Crystal & Case & Functional & Quadrupole coupling eQVzz/h of ¹⁴N [MHz] & Net spin on the atom (in its Voronoi cell) [electrons] \\
\hline
AlN & Be_{Al}-Hf_{Al} pair, charge -1, spin 1/2, about C1 symmetry, nucleus: N with 4 Al at 1.87 to 1.90 Å, 3.5 Å from the atom with the most spin & r2SCAN on HSE06 geometries & -0.12 & 0.040 \\